At the DFT-HSE06 level, Ge-site Fe (FeGe) in tetragonal GeO2 (charge +1, spin 3/2, about D2h symmetry, nucleus: Ge with 6 O at 1.87 to 1.97 Å, 3.47 Å from the atom with the most spin, mean of 4 alike) (remark: the isotropic part lacks core polarization) shows a principal HFCC A(⁷³Ge), smallest in magnitude of -0.65 MHz, an intermediate-magnitude principal value of the ⁷³Ge hyperfine tensor of -0.68 MHz and a largest-magnitude principal value of the ⁷³Ge hyperfine tensor of -0.91 MHz.